Calculated properties

Compound & Space group & Functional & Remark & Result \\
\hline
Zn3P2S8 & P-4n2 & r²SCAN & signs depend on the cell's orientation & e15 0.00 C/m²; e31 0.00 C/m² \\
CuS2Sc & P3m1, trigonal & r²SCAN & signs depend on the cell's orientation & e15 0.25 C/m²; e22 -0.37 C/m²; e31 0.16 C/m²; e33 0.09 C/m² \\
MnRhSiTi & F-43m, cubic & r²SCAN & signs depend on the cell's orientation & e14 -0.61 C/m² \\
MoSTe & R3m, rhombohedral & r2SCAN+rVV10 and r2SCAN & signs depend on the cell's orientation & e15 -0.08 C/m²; e22 -0.61 C/m²; e31 -0.09 C/m²; e33 -0.55 C/m² \\